RPBE//rev-vdW-DF2 run on AlI3* on Al3Ta(110) (Al-terminated) with 17.9 Ta per nm² pre-adsorbed, 1.4 nm² surface supercell (remark: the same calculation in rev-vdW-DF2 missed its lab check on clean surfaces; an adsorbed state may be short-lived; it may split as it lands) finished: adsorption energy ΔE_ads (exothermic negative) = -3.16 eV, ΔΔE_ads vs. clean surface (positive = weaker binding) = -1.59 eV
r2SCAN+rVV10 run on TaCl5 on the bare AlN(10-10) surface, intact molecule, surface coverage 1.08 nm^-2 (remark: not checked against measurements; partly dissociated, with a bond stretched by over 18%; at best metastable, as a reacted form is lower in r2SCAN+rVV10) finished: adsorbate binding energy E_b (more negative = stronger binding) = -5.59 eV
rev-vdW-DF2 run on N* on clean TaC(100), areal density of adsorbates: 0.78 nm⁻² (remark: the same calculation in r2SCAN+rVV10 missed its lab check) finished: adsorbate binding energy E_b (more negative = stronger binding) = -5.46 eV, E_ads (vs. ½ N2) = -0.30 eV
RPBE//rev-vdW-DF2 run on SiH3N(CH3)2 adsorbed on Si-terminated PtSi(011) (axes b < a < c) precovered with 3.8 PF3 per nm², 1.58 nm² cell (remark: the same calculation in rev-vdW-DF2 missed its lab check on clean surfaces; the layer rearranges into a lower form than its reference) finished: adsorption energy ΔE_ads (exothermic negative) = 0.32 eV, ΔΔE_ads vs. clean surface (positive = weaker binding) = 0.63 eV
r2SCAN+rVV10 run on PH3 adsorbed on bare Au(111), coverage 0.86 per nm², intact (remark: this method missed its lab check; the real surface's reconstruction is left out) finished: adsorbate binding energy E_b (more negative = stronger binding) = -0.94 eV
HSE06-D3//r2SCAN+rVV10 run on SiH2(NHtBu)2 adsorbed on bare In0.5Ga0.5As(110), intact molecule, surface coverage 0.51 nm^-2 (remark: the same calculation in r2SCAN+rVV10 missed its lab check; the alloy is an ordered stand-in) finished: adsorbate binding energy E_b (more negative = stronger binding) = -1.45 eV
RPBE//rev-vdW-DF2 run on Al(N(CH3)2)3 adsorbed on Al-terminated RuAl(100) precovered with 14.9 Al per nm², 1.61 nm² cell (remark: the same calculation in rev-vdW-DF2 missed its lab check on clean surfaces; the surface itself rearranges; the layer is metastable) finished: adsorption energy ΔE_ads (exothermic negative) = -0.78 eV, ΔΔE_ads vs. clean surface (positive = weaker binding) = 0.37 eV
RPBE-D3//r2SCAN+rVV10 run on Ti(NMe2)4 adsorbed on fluorinated bixbyite Y2O3(111), with 3.1 bridging F per nm², intact molecule, surface coverage 0.52 nm^-2 (remark: not checked against measurements) finished: adsorbate binding energy E_b (more negative = stronger binding) = -1.54 eV
rev-vdW-DF2//r2SCAN+rVV10 run on HNMe2 adsorbed on GaN(0001), with H on three in four of the top Ga atoms, coverage 0.95 per nm², intact (remark: not checked against measurements; the slab has an unscreened polarization field; a bond of the surface opens) finished: adsorbate binding energy E_b (more negative = stronger binding) = -1.60 eV
r2SCAN+rVV10//rev-vdW-DF2 run on RuO4 adsorbed on Ru(0001) precovered with 5.9 CO per nm², 1.02 nm² cell (remark: the same calculation in rev-vdW-DF2 missed its lab check on clean surfaces; an adsorbed state may be short-lived; it may split as it lands) finished: adsorption energy ΔE_ads (exothermic negative) = -4.78 eV
HSE06-D3//r2SCAN+rVV10 run on HBr on the fluorinated (001) surface of monoclinic ZrO2 carrying 7.5 bridging F atoms per nm², intact molecule, surface coverage 0.93 nm^-2 (remark: not checked against measurements; at best metastable, as a reacted form is lower in r2SCAN+rVV10) finished: adsorbate binding energy E_b (more negative = stronger binding) = -0.59 eV
HSE06-D3//r2SCAN+rVV10 run on Ti(NMe2)4 adsorbed on bare bixbyite In2O3(111), intact molecule, surface coverage 0.56 nm^-2 (remark: not checked against measurements) finished: adsorbate binding energy E_b (more negative = stronger binding) = -2.81 eV